First-principles data

[transition-state theory on rev-vdW-DF2//r2SCAN+rVV10 (no better than guessing on published processes)] bare W(110) versus amorphous SiO2 with 4.1 OH per nm², initial uptake of (cyclopentadienyl)tris(dimethylamido)hafnium after the inhibitor (dimethylamino)trimethylsilane (100 Pa; a full layer wherever it stays), precursor at 10 Pa (remark: this method missed its lab check on sticking probabilities; first steps on ideal surfaces, not a film's selectivity; one patch of a glass that a learned potential made; the slab has a lower form; this approach missed its lab check on selectivity; uptake on SiO2 is rough; uptake on W(110) is rough): log10 of the uptake rate on W(110) over that on SiO2 (150 °C) = 15.4, log10 of the uptake rate on W(110) over that on SiO2 (250 °C) = 12.0